Computed values

HSE06-D3(BJ)//r²SCAN+rVV10 predicts that the etch step (*O)Si(OH)3 + H2O(g) + H2O(g) → *OH + H2O(g) + Si(OH)4(g) (H2O breaking the last Si-O back bond, with a second H2O as the proton's relay; once the site has reacted with 2 H2O) on OH-functionalized amorphous SiO2 at 4.1 OH/nm² (at the Si that starts bonded to O at 1.62, O at 1.63, O at 1.63 and O at 1.63 Å, whose 1.63 Å bond breaks, 1.45 nm² cell) (remark: r2SCAN+rVV10 missed its lab check on barriers; one patch of a glass that a learned potential made; one site of one small amorphous model; the saddle may be that of another motion; the surface is metastable, as it has a lower form) has an activation energy from the adsorbed state of 1.81 eV, a transition-state energy relative to the separated reactants of 0.42 eV, a reverse activation barrier with respect to the adsorbed final state of 1.31 eV and an effective activation energy Ea,eff (largest rise from any state to any subsequent state, desorption included) of 2.19 eV.

ωB97X-D3(BJ) predicts that the gas-phase reaction GeCl4 + HBr → GeBrCl3 + HCl has a ΔrS(298 K, 1 bar) of 10.4 J/(mol K) and a ZPE contribution to the enthalpy of reaction of 0.6 kJ/mol.

rev-vdW-DF2 gives B absorbed interstitially just under the Sc-terminated ScSi(010) surface (axes c < a < b, 1.7 B atoms/nm², most stable site up to 2.15 Å deep) (remark: run without spin, though it may be magnetic; metastable, as a structure with a displaced host atom lies over 1 eV lower) a B z-coordinate relative to the top atoms of the clean slab (positive towards vacuum) of -0.83 Å, a nearest B–Si separation of 1.92 Å, a nearest B–Sc separation of 2.20 Å and a partial charge on B from Bader analysis of -1.98 e.

GGA-PBEsol gives the band of the Hf-Cl stretch of Cl bonded to Hf (mixed with the antisymmetric Hf-O stretch of OH bonded to two Hf; one mode per cell) at the reacting site after the step O-H* + HfCl4 → O-HfCl3* + HCl on a-HfO2 terminated by OH at an areal density of 6.7 nm⁻² (1.2 nm² cell) (remark: one small patch, and a learned potential made the glass; the product may have lower forms) a mean bond distance of the stretching bonds of 2.345 Å.

GGA-PBEsol predicts that a kink in the {100}-microfaceted close-packed step (A step) on the (111) surface of aluminium (Al) in No. 225 (unreconstructed, from the vicinal (15 13 23) surface with kinks 12.8 Å apart and terraces 9.3 Å wide, mean over the Al atoms with 10 neighbours within 3.41 Å) has a z − z_bulk (z along the outward normal of the vicinal surface) of 0.15 Å and an average relative bond-length change Δd/d_bulk of 0.9 %.

RPBE on r²SCAN geometries predicts that gold substituting for nitrogen in Ta4N5 (tantalum nitride) in No. 87 (the lowest of the inequivalent sites, rich limits set by the pure elements or spontaneous vacancies, ignoring other compounds) (remark: not checked against measurements) has a solution energy of Au under Ta-rich conditions, relative to bulk Au of 3.05 eV and a solution energy of Au under N-rich conditions, relative to bulk Au of 4.47 eV.

optB88-vdW//rev-vdW-DF2 predicts that bond cleavage in HCOOH* to yield HCOO* and H* on Ir(111) with an acetylacetonate adlayer of 3.1 ligands nm⁻² (1.61 nm² cell, acac: acetylacetonate) (remark: the same calculation in rev-vdW-DF2 missed its lab check on clean surfaces' barriers; the layer rearranges into a lower form than its reference; the layer has a lower arrangement that the search missed; counts from the reactant's rearranged layer; the top may be too high, as its layer is in a higher form than the reactant's; the search may have missed a lower arrangement of the layer) has a forward barrier Ea,fwd, referenced to the adsorbed reactant of 0.89 eV.

r²SCAN+rVV10 gives a wurtzite-phase Al0.67Sc0.33N(0001) layer between two molybdenum (110) contacts held at the same potential (8 cation planes thick, ordered alloy with zigzag chains of the rarer cation, bcc Mo strained to fit the film, single domain, with Y in place of all the outermost cations at its top interface) (remark: not checked against measurements; an interface reacted; carriers spilled into the film in r2SCAN+rVV10, so barriers and fields reflect a pinned band edge, not the interface) a change in mean electron barrier of both interfaces on polarization reversal (Pup − P_down) of 0.83 eV and a V_top for equally stable P↑ and P↓ states (first order) of -0.03 V.

r²SCAN+rVV10//rev-vdW-DF2 gives SiH2I/CoSi(100) (Co/Si termination, acac precoverage 2.6 × 10¹⁴ cm⁻²) (1.56 nm² cell, acac: acetylacetonate) (remark: the same calculation in rev-vdW-DF2 missed its lab check on clean surfaces; the slab's lower magnetic state isn't used) a formation energy (gas-phase references: SiH4, HI, H2) of -1.42 eV.

transition-state theory on r²SCAN+rVV10 predicts that the etch step (*N)2SiF2 + HF(g) + NH3(g) → (*N)SiF3 + *NH + NH3(g) (HF breaking the Si-N back bond, with NH3 as the proton's relay; once the site has reacted with 1 HF) on amorphous Si3N4 with NH2 and NH surface densities of 4.3 and 4.3 nm⁻² (at the Si that starts bonded to F at 1.59, F at 1.61, N at 1.73 and N at 1.75 Å, whose 1.75 Å bond breaks, 1.16 nm² cell) (remark: this method missed its lab check on barriers; a lower path may exist; a proton is already shared or passed in the adsorbed state; its edge-sharing tetrahedra may be unusually reactive; one patch of a glass that a learned potential made; one site of one small amorphous model; the surface is metastable, as it has a lower form) has a log10 of the forward rate constant (s⁻¹) at 250 °C, starting from the adsorbed reactant of -1.4 and a log10 of the forward rate constant (s⁻¹) at 600 °C, starting from the adsorbed reactant of 3.9.

ωB97M-V//ωB97X-D3(BJ) gives the reactant complex of the gas-phase protolysis MoH(CH3O)Cp2 + CH3OH → Mo(CH3O)2Cp2 + H2 (singlet) (remark: not checked against measurements) a ΔH_298 with respect to the isolated reactants of -48.2 kJ/mol.

rev-vdW-DF2 gives the reaction NiCpN* → NiN* + (Cp)* on Al-terminated Ni2Al3(10-11) (remark: this method missed its lab check; the surface itself rearranges; only an estimate, as no saddle converged; further bonds break past the saddle) a forward barrier Ea,fwd, referenced to the adsorbed reactant of 0.93 eV.

RPBE//r²SCAN+rVV10 gives the reaction Hf* + 4 F* + 3 Si(CH3)3(OCH3)(g) → Hf vacancy + HfF(OCH3)3(g) + 3 SiF(CH3)3(g) at a top Hf atom (originally bonded to 6 F) on HfF4(-111) (1.78 nm² cell) (remark: r2SCAN+rVV10 missed its lab check on which materials etch) a ΔE_overall per atom removed of 0.79 eV.

HSE06-D3(BJ)//r²SCAN+rVV10 predicts that the etch step (*GeH)(*Si)2Si(OH) + H2O(g) → (*Si)2Si(OH)2 + *GeH2 (H2O breaking the Si-Ge dimer bond) on (2×1)-reconstructed Si0.5Ge0.5(100) surface with each dimer atom terminated by one hydrogen atom (at the Si that starts bonded to O at 1.66, Si at 2.35, Si at 2.36 and Ge at 2.47 Å, whose 2.47 Å bond breaks, 1.22 nm² cell) (remark: r2SCAN+rVV10 missed its lab check on barriers; one random arrangement of the alloy) has an activation energy from the adsorbed state of 1.23 eV.

r²SCAN predicts that an O atom (bonded to 2 In, 1 Ga and 1 Zn; 3.16 Å from the defect) at an O vacancy (charge +2; the missing O was bonded to 2 In and 2 Zn; nearest metals Zn at 2.2 Å, In at 2.5 Å, Zn at 2.6 Å, In at 2.7 Å and Zn at 3.6 Å) in amorphous oxide with a metal composition of In:Ga:Zn = 3:1:1 (remark: such values missed their lab check; a learned potential made the glass) has an oxygen-17 quadrupolar coupling C_Q of 2.82 MHz and an electric field gradient asymmetry parameter of 0.64.

ωB97M-V/SMD//B3LYP-D4 with 12 explicit outer waters predicts that the reaction [Pd(HSO4)(H2O)3]⁺(aq) ⇌ [Pd(SO4)(H2O)3](aq) + H⁺(aq) (ligand, in any protonation state: sulfate) (remark: this method missed its lab check; the method's mean absolute error on like measurements is 1.6 log units; a species often fell apart among outer waters) has an ionisation constant pKa at 25 °C of -6.2 and a ΔrG⦵(25 °C) of -35.5 kJ/mol.